Calculated properties

At the RPBE level, a neutral Mo-on-Cu antisite (6-fold site) in MoSnCu2S6 (R3, rhombohedral) (30-atom cell) shows an electronic DOS in a window of about ±0.4 eV centered on the Fermi energy of 0.440 states/eV per atom.
According to PBE+D3(BJ), a neutral H interstitial in Li3Ag (Fm-3m) (32-atom cell) has an electronic DOS in a window of about ±0.4 eV centered on the Fermi energy of 0.345 states/eV per atom.
At the DFT-r2SCAN level, an Au atom occupying a Pd lattice site (next to 5 Pd and 5 Ti) in Pd5Ti3 (P4/mmm, tetragonal) (1 in 20) shows an electronic DOS in a window of about ±0.4 eV centered on the Fermi energy of 0.696 states/eV per atom.
According to r²SCAN+rVV10, MoTaS4 (Pmmn, orthorhombic) (remark: doubtful) has an electronic DOS in a window of about ±0.4 eV centered on the Fermi energy of 0.381 states/eV per atom.
At the DFT-r2SCAN level, a Sb atom occupying a Nb lattice site in VNbN2 (Pmm2, orthorhombic) (25% Sb) (remark: doubtful: the average over energy may be far from the value at the Fermi level itself, and can even change the other way) shows an electronic DOS in a window of about ±0.4 eV centered on the Fermi energy of 0.181 states/eV per atom.
At the DFT-PBE level, the B-phase VO2 (100) surface (5.7 Å film) shows an electronic DOS in a window of about ±0.4 eV centered on the Fermi energy of 0.299 states/eV per atom, a spin polarisation of the electronic states near the Fermi level of 93.91 % and a max. atomic spin moment ms of 0.744 μ_B.
At the DFT-r2SCAN level, Al9Fe2Ba (P6/mmm, hexagonal) shows an electronic DOS in a window of about ±0.4 eV centered on the Fermi energy of 0.572 states/eV per atom.
According to DFT-r2SCAN, WMoV2Li4O8 (P-1, triclinic) has an electronic DOS in a window of about ±0.4 eV centered on the Fermi energy of 0.375 states/eV per atom and a Li2VMoO4–Li2VWO4 mixing energy (C2/m endmembers as reference) of -2.217 meV atom⁻¹.
According to PBE+D3(BJ), a neutral S-on-Pt antisite (site 1 of 3) in Pt3SSe5 (P3m1, trigonal) (36-atom cell) has an electronic DOS in a window of about ±0.4 eV centered on the Fermi energy of 0.255 states/eV per atom.
At the DFT-PBEsol level, a neutral native Nb interstitial in Al2NbTi3C2 (P3m1, trigonal) (32-atom cell) shows an electronic DOS in a window of about ±0.4 eV centered on the Fermi energy of 0.475 states/eV per atom.
At the LAK level, a neutral missing N atom in NbHfCN (R3m, rhombohedral) (28-atom cell) shows an electronic DOS in a window of about ±0.4 eV centered on the Fermi energy of 0.338 states/eV per atom.
According to DFT-PBE, Re7B3 (P63mc) has an electronic DOS in a window of about ±0.4 eV centered on the Fermi energy of 0.527 states/eV per atom.
According to DFT-PBEsol, Au substituting for Pt in PtZn2 (Fm-3m) (1 in 8) has an electronic DOS in a window of about ±0.4 eV centered on the Fermi energy of 0.327 states/eV per atom.
At the DFT (LDA) level, a neutral missing S atom (site 2 of 3) in WNbS3Se (P3m1, trigonal) (24-atom cell) (remark: doubtful) shows an electronic DOS in a window of about ±0.4 eV centered on the Fermi energy of 0.427 states/eV per atom.
According to DFT-PBEsol, B substituting for C (next to 4 Nb and 2 Ta) in Ta2NbC3 (I4/mmm) (1 in 15) has an electronic DOS in a window of about ±0.4 eV centered on the Fermi energy of 0.306 states/eV per atom.
At the DFT-r2SCAN level, Ag6SbAsO8 (P23, cubic) shows an electronic DOS in a window of about ±0.4 eV centered on the Fermi energy of 0.331 states/eV per atom and an Ag3AsO4–Ag3SbO4 mixing energy (P-43n endmembers as reference) of 4.524 meV atom⁻¹.
At the DFT-r2SCAN level, a neutral missing vanadium atom in VGe3 (Pm-3n, cubic) (32-atom cell) shows an electronic DOS in a window of about ±0.4 eV centered on the Fermi energy of 0.508 states/eV per atom, a spin polarisation of the electronic states near the Fermi level of -1.87 %, a M_tot per cell of 13.54 μ_B and a max. atomic spin moment ms of 1.791 μ_B.
At the DFT-PBE level, Ni4PtIrCo2Si8 (Pm, monoclinic) shows an electronic DOS in a window of about ±0.4 eV centered on the Fermi energy of 0.320 states/eV per atom and a CoPtNi2Si4–CoIrNi2Si4 mixing energy (P21/m endmembers as reference) of -1.058 meV atom⁻¹.
According to DFT-r2SCAN, L12-ordered CuAu3 has an electronic DOS in a window of about ±0.4 eV centered on the Fermi energy of 0.278 states/eV per atom.
At the DFT-PBEsol level, Al substituting for Si (site 3 of 4) in Pt3PdSi4 (Pm) (1 in 16) shows an electronic DOS in a window of about ±0.4 eV centered on the Fermi energy of 0.233 states/eV per atom.
At the DFT-PBEsol level, As substituting for Se in a sheet of NbSe2 (5.56% As) (remark: doubtful: the cells may differ in a second way, such as a distortion that only some of them made, so their differences needn't come from the stated change) shows an electronic DOS in a window of about ±0.4 eV centered on the Fermi energy of 0.670 states/eV per atom.
At the PBE+D3(BJ) level, a neutral native Ti interstitial in β-TiCl3 (24-atom cell) shows an electronic DOS in a window of about ±0.4 eV centered on the Fermi energy of 0.611 states/eV per atom, a M_tot per cell of 5.053 μ_B and a max. atomic spin moment ms of 1.367 μ_B.
According to DFT-PBEsol, a neutral Pt-on-Pd antisite in L12 PtPd3 (32-atom cell) has an electronic DOS in a window of about ±0.4 eV centered on the Fermi energy of 1.554 states/eV per atom.
At the SCC-DFTB (tight binding) level, hcp Ag (P63/mmc) (under -0.75% of biaxial strain in the (0001) plane) shows an electronic DOS in a window of about ±0.4 eV centered on the Fermi energy of 0.305 states/eV per atom.
At the DFT-PBE level, B6N3Sb2P (P31m, trigonal) shows an electronic DOS in a window of about ±0.4 eV centered on the Fermi energy of 0.149 states/eV per atom and a largest normal-mode wavenumber at the simulation cell's Brillouin-zone center of 910.8 1/cm.
According to DFT-PBE, a Bi atom occupying a Ge lattice site (site 2 of 4) in SnSi3Ge4 (P3m1, trigonal) (1 in 16) has an electronic DOS in a window of about ±0.4 eV centered on the Fermi energy of 0.162 states/eV per atom.
According to r²SCAN+SOC, a F atom occupying an O lattice site (next to 1 Ti and 1 W) in WTiO5 (Pmn2_1, orthorhombic) (10% F) has an electronic DOS in a window of about ±0.4 eV centered on the Fermi energy of 0.188 states/eV per atom.
At the DFT-r2SCAN level, Cu substituting for Pd in LaPd2As2 (I4/mmm) (1 in 10) shows an electronic DOS in a window of about ±0.4 eV centered on the Fermi energy of 0.314 states/eV per atom.
At the LAK level, Pd3PtGe2Si2 (Pm) shows an electronic DOS in a window of about ±0.4 eV centered on the Fermi energy of 0.242 states/eV per atom.
At the DFT-PBE level, Ga2NAs (Pmc2_1, orthorhombic) shows an electronic DOS in a window of about ±0.4 eV centered on the Fermi energy of 0.056 states/eV per atom.
At the DFT-r2SCAN level, MnP-type PdGe (Pnma, orthorhombic) shows an electronic DOS in a window of about ±0.4 eV centered on the Fermi energy of 0.269 states/eV per atom.
According to AM05, an In atom occupying a Zn lattice site in Al4ZnPd (I222, orthorhombic) (under -1.2% of biaxial strain in the (100) plane, 1 in 4) has an electronic DOS in a window of about ±0.4 eV centered on the Fermi energy of 0.342 states/eV per atom.